DFT results

## gallium(III) telluride (R-3m, No. 166), with the lattice vectors of In2Te3
rVV10 results
average DOS within approximately ±0.2 eV of the Fermi level: 0.527 states/eV per atom

## manganese diantimonide (I4/mcm, No. 140)
LDA results
magnetic moment: 0.97 μB/atom

## V3MoSi2 (Fmm2), on the lattice of Ta3MoSi2
r2SCAN results
remark: doubtful
electron-phonon resistivity at 300 K: 164.5 micro-ohm cm

## SrCdF4 (I41/a, No. 88)
vdW-DF2 results
enthalpy of formation: -3.34 eV per atom

## Ru2PtAl3 (Cmmm, No. 65), under an applied pressure of 3 GPa
MS-B86bl results
average DOS within approximately ±0.2 eV of the Fermi level: 0.238 states/eV per atom

## dimanganese nitride (P63/mmc, No. 194)
HSE06 results
average DOS within approximately ±0.2 eV of the Fermi level: 0.468 states/eV per atom
G_Hill: 216.8 GPa
Hill Young's modulus E_H: 529.9 GPa
elastic tensor component C11: 582.0 GPa
elastic tensor component C12: 157.0 GPa
elastic tensor component C13: 164.6 GPa

## ordered Si0.1Ge0.9 (R3m, No. 160)
r2SCAN results
average volume per atom: 22.5 Å³ per atom

## BaCd5 (P6/mmm)
PBEsol results
enthalpy of formation: -0.25 eV per atom